Crystal	Symmetry	Case	Functional	Calculated band-gap energy [eV]
rhombohedral PbMgS2	R3m	at a pressure of 8 GPa	HSE06@PBE	1.3